DFT results

GaEt3 adsorbed on Si(100)-(2×1), with one OH and one H on each dimer, and every OH on the same side of the row, coverage 0.85 × 10¹⁴ cm⁻², molecular state | r²SCAN+rVV10 | adsorbate net charge from Bader analysis -0.04 e | shift in the local vacuum level above the surface upon adsorption 0.38 eV
Ti(cyclo[CCHCHCHCH]) adsorbed on Al-terminated Al3Ti(110) | rev-vdW-DF2 | q_ads (Bader) -0.28 e | ΔΦ upon adsorption (1 adsorbate per 1.4 nm²) -0.12 eV | top harmonic vibrational frequency of the adsorbed species 3133 cm^-1
Ni(CO)3(ads) on (Ni,Si)-terminated NiSi(111) (Si precoverage = 5.2 atoms/nm²), surface cell area 1.16 nm² | rev-vdW-DF2 | q_ads (Bader) -0.17 e | Δφ on adsorption -0.06 eV | top harmonic vibrational frequency of the adsorbed species 2054 cm^-1
SiH2(NHtBu)2 adsorbed on bare cubic TaN(100), distorted, coverage 0.65 per nm², intact | r²SCAN+rVV10 (remark: the thin slab distorts; the surface is metastable, as it has a lower form) | adsorbate net charge from Bader analysis 0.18 e | ΔΦ -0.89 eV
ring-C6 adsorbed on Ru(0001), ring-C6: a ring of bare carbon atoms | rev-vdW-DF2 | q_ads (Bader) -1.39 e | ΔΦ upon adsorption (1 adsorbate per 1.02 nm²) 0.09 eV | top harmonic vibrational frequency of the adsorbed species 1156 cm^-1
fluorinated α-Al2O3(0001) (15.3 bridging F/nm²) with adsorbed SF6, coverage 0.73 × 10¹⁴ cm⁻², molecular state | r²SCAN+rVV10 | adsorbate net charge from Bader analysis 0.00 e | shift in the local vacuum level above the surface upon adsorption -0.01 eV
Si2Cl6 adsorbed on α-cristobalite SiO2(101) with a mixed termination of 2.4 trimethylsiloxy and 2.4 OH nm⁻², coverage 0.61 × 10¹⁴ cm⁻², molecular state | r²SCAN+rVV10 (remark: distant slab atoms move, so it may depend on the cell's size; one of several forms of this termination) | adsorbate net charge from Bader analysis 0.01 e | shift in the local vacuum level above the surface upon adsorption 0.08 eV
NH3 adsorbed on Ge(111), with one Cl on each top Ge atom, coverage 0.80 per nm², intact | r²SCAN+rVV10 | adsorbate net charge from Bader analysis 0.01 e | shift in the local vacuum level above the surface upon adsorption -0.03 eV
adsorbed SiCl3 on silicon-terminated MoSi2(10-11) (hexagonal polymorph) | rev-vdW-DF2 | q_ads (Bader) -0.26 e | ΔΦ upon adsorption (1 adsorbate per 1.07 nm²) 0.32 eV | top harmonic vibrational frequency of the adsorbed species 527 cm^-1
CH3C(CH3)N adsorbed on Si-terminated Mo3Si(110) | rev-vdW-DF2 | q_ads (Bader) -0.77 e | ΔΦ upon adsorption (1 adsorbate per 1.35 nm²) -0.65 eV | top harmonic vibrational frequency of the adsorbed species 3033 cm^-1
SiCl4 adsorbed on fluorinated monoclinic HfO2(001), with 7.6 bridging F per nm², coverage 0.95 per nm², intact | r²SCAN+rVV10 (remark: one of several forms of this termination; the surface is metastable, as it has a lower form; at best metastable, as a reacted form is lower in r2SCAN+rVV10) | adsorbate net charge from Bader analysis 0.04 e | shift in the local vacuum level above the surface upon adsorption -0.41 eV
NHN adsorbed on the Mo(110) surface | rev-vdW-DF2 | q_ads (Bader) -1.27 e | ΔΦ upon adsorption (1 adsorbate per 1.12 nm²) -0.27 eV | top harmonic vibrational frequency of the adsorbed species 3336 cm^-1